compound; symmetry; case; method; remark; result
adlayer of Cp on Si-terminated C54-TiSi2(111); -; supercell area of 1.82 nm²; rev-vdW-DF2; -; "electron work function at a surface coverage of 0.6 nm⁻² 4.46 eV; average net Bader charge on each adsorbate at 0.6 nm^-2 -0.55 e; electron work function at a surface coverage of 1.1 nm⁻² 4.33 eV; average net Bader charge on each adsorbate at 1.1 nm^-2 -0.55 e; electron work function at a surface coverage of 2.2 nm⁻² 4.20 eV; average net Bader charge on each adsorbate at 2.2 nm^-2 -0.57 e"
copper (100) surface, bare before adsorption, with 3.9 × 10¹⁴ N atoms/cm² adsorbed; -; 1.01 nm² supercell; RPBE//r2SCAN+rVV10; r2SCAN+rVV10 missed its lab check on level shifts; "electron work function 4.49 eV; Φ(modified) − Φ(unmodified) 0.15 eV"
IrAl; Pm-3m; isolated [100] wire in vacuum, 1.17 nm in diameter,, 24-atom Al12Ir12 repeat unit; PBEsol on rescaled r2SCAN geometries; this method missed its lab check on elements' work functions; Φ 4.66 eV
adlayer of CH3CH(CH3)O on the Al-terminated (110) surface of Al3Ti; -; supercell area of 1.4 nm²; rev-vdW-DF2; -; "electron work function at a surface coverage of 0.7 nm⁻² 3.88 eV; average net Bader charge on each adsorbate at 0.7 nm^-2 -0.98 e; electron work function at a surface coverage of 1.4 nm⁻² 3.41 eV; average net Bader charge on each adsorbate at 1.4 nm^-2 -0.98 e; electron work function at a surface coverage of 2.9 nm⁻² 2.92 eV; average net Bader charge on each adsorbate at 2.9 nm^-2 -0.99 e"
NO/Pt(111); -; supercell area of 1.29 nm²; rev-vdW-DF2; a forced packing, past saturation; "electron work function at a surface coverage of 13.2 nm⁻² 5.87 eV; average net Bader charge on each adsorbate at 13.2 nm^-2 -0.25 e; electron work function at a surface coverage of 14.8 nm⁻² 6.68 eV; average net Bader charge on each adsorbate at 14.8 nm^-2 -0.38 e"
adlayer of iPr-amd on Co/Si-terminated CoSi(100); -; 1.56 nm² cell, iPr-amd: N,N'-diisopropylacetamidinate; rev-vdW-DF2; -; "electron work function at a surface coverage of 0.6 nm⁻² 3.95 eV; average net Bader charge on each adsorbate at 0.6 nm^-2 -0.67 e; electron work function at a surface coverage of 1.3 nm⁻² 3.44 eV; average net Bader charge on each adsorbate at 1.3 nm^-2 -0.70 e; electron work function at a surface coverage of 1.9 nm⁻² 3.09 eV; average net Bader charge on each adsorbate at 1.9 nm^-2 -0.73 e"
adlayer of acac on Al-terminated RuAl(100); -; 1.61 nm² cell, acac: acetylacetonate; rev-vdW-DF2; lies above a mixture of thinner and denser layers in rev-vdW-DF2; "electron work function at a surface coverage of 1.2 nm⁻² 2.90 eV; average net Bader charge on each adsorbate at 1.2 nm^-2 -1.14 e; electron work function at a surface coverage of 1.9 nm⁻² 2.74 eV; average net Bader charge on each adsorbate at 1.9 nm^-2 -1.16 e; electron work function at a surface coverage of 4.3 nm⁻² 2.27 eV; average net Bader charge on each adsorbate at 4.3 nm^-2 -1.17 e"
pristine Mo(110); -; full inhibitor layer of trichloro(propyl)silane (bound by Si(nPr)Cl3 → SiC3H7* + 3 Cl*), A = 1.54 nm², θ = 2.0 molecules nm⁻²; r2SCAN+rVV10; the first product reacted further; workfunction 3.98 eV